DFT results

In4AuSb5 (Cm) | PET-OMat-S (machine-learned potential) | B_0: 39 GPa
alpha-tungsten | revPBE | B_0: 298 GPa [measured: bulk modulus = 323 GPa (bcc)]
TaWTiN3 (P-62m) | MACE-MPA-0 (machine-learned potential) | B_0: 282 GPa
TiW2MoS8 (Pmm2) | GFN1-xTB (tight binding) | B_0: 56 GPa
In3GaSe4 (P3m1) | PBE+D3(BJ) | B_0: 27 GPa
GaAlAsSb (Pmm2) | MACE-MPA-0 (machine-learned potential) | B_0: 56 GPa
Sr3BAsO3 (P6_3/mmc) | GGA-PBE | B_0: 54 GPa
Cd7ZnSe8 (P3m1) | Stillinger-Weber (force field) | B_0: 55 GPa